Calculated properties

Q: What does r²SCAN give for an erbium-for-tin substitution in zinc orthostannate [P4_122]?
A: The Bader charge of the Er atom (defect charge +1) is 2.14 e and the Bader charge of the Er atom (defect charge -1) is 2.16 e.

Q: What does HSE06 give for an O vacancy near the interface of Si2N2O on Si(001) (0.3 Å into the amorphous Si2N2O from interface 1, at a site bonded to 2 Si) (remark: one site in one model; shallow levels aren't counted; includes a wider rearrangement of the stack)?
A: The stable charge with the Fermi level at the VBM of Si is 2 e and the stable charge with the Fermi level at the CBM of Si is 0.00 e.

Task: estimate the rev-vdW-DF2 result for Si<sub>2</sub>H<sub>6</sub>* on Co/Si-terminated CoSi(100) bearing 3.2 pre-adsorbed N,N′-dimethylacetamidinate (Me-amd) ligands per nm² (1.56 nm² cell, Me-amd: N,N'-dimethylacetamidinate) (remark: this method missed its lab check on clean surfaces; it may split as it lands; the layer has a lower arrangement that the search missed).
Answer: adsorption energy (negative if bound) -0.97 eV

Q: What does r²SCAN give for an O atom (bonded to 3 Ga; 3.05 Å from the defect) at an O vacancy (charge 0; the missing O was bonded to 3 Ga; nearest metals Ga at 1.6 Å, Ga at 1.6 Å, Ga at 2.7 Å, Ga at 3.1 Å and Ga at 3.6 Å) in am-Ga<sub>2</sub>O<sub>3</sub> (remark: such values missed their lab check; a learned potential made the glass)?
A: The quadrupole coupling C_Q of ¹⁷O is 6.22 MHz and the field-gradient asymmetry η is 0.73.

Q: What does harmonic transition-state theory on r2SCAN+rVV10//rev-vdW-DF2 give for SiClF<sub>2</sub>* → SiClF* + F* on Co/Si-terminated CoSi<sub>2</sub>(110) (remark: the same calculation in rev-vdW-DF2 missed its lab check on barriers)?
A: The log10 of the forward rate constant in s⁻¹ (200 °C) is 8.3, the log10 of the forward rate constant in s⁻¹ (300 °C) is 9.1, the log10 of the forward rate constant in s⁻¹ (400 °C) is 9.7 and the log10 of the backward rate constant in s⁻¹ (300 °C, per site at unit coverages) is 11.2.

Task: estimate the binary-encounter-Bethe (BEB) theory on G0W0 levels//ωB97X-D3(BJ) result for gaseous InCl(NH2)2 (name: diamidochloroindium) (remark: not checked against measurements).
Answer: total electron-impact ionization cross section at 10 eV 0.0337 Å², total electron-impact ionization cross section at 12 eV 0.615 Å², total electron-impact ionization cross section at 15 eV 2.33 Å², total electron-impact ionization cross section at 20 eV 5.19 Å², total electron-impact ionization cross section at 30 eV 9.09 Å² and total electron-impact ionization cross section at 50 eV 12.5 Å²

Q: What does PBEsol ΔSCF on r2SCAN+rVV10 geometries give for an N atom (in C8H26HfN4; bonded to H, 2 C and Hf) of reacted Hf(NMe2)4 (turned into C8H26HfN4 (with H2 from the slab, on O)) on monoclinic ZrO<sub>2</sub>(001) hydroxylated to 7.5 bridged OH groups/nm² (adsorbed at a surface density of 0.93 × 10¹⁴ per cm²) (remark: its lab check passed, but had no case like this; other products may be lower)?
A: The core-level N 1s binding energy (from the vacuum level of the adsorbate-free surface, calibrated to one measured line) is 405.24 eV.

Q: What does r²SCAN give for a Ga atom (bonded to 4 O; 3.19 Å from the defect) at interstitial H (charge -1; as a hydroxyl; nearest metals Ga at 2.4 Å, In at 2.7 Å, In at 2.8 Å, Ga at 2.8 Å and In at 3.0 Å) in non-crystalline In-Ga oxide of metal composition In:Ga = 2:1 (remark: not checked against measurements; a learned potential made the glass; it may ionize in a larger cell; metals trap two of the electrons, and in HSE06 such forms are almost never as stable as charge +1; without the cell's charged background, about 0.2 eV higher per unit of positive charge; with the core hole its sign may differ)?
A: The initial-state Ga 1s binding-energy shift (relative to its element's mean in the defect-free film) is 0.13 eV and the initial-state Ga 1s binding-energy shift (relative to the same atom without the defect) is -0.26 eV.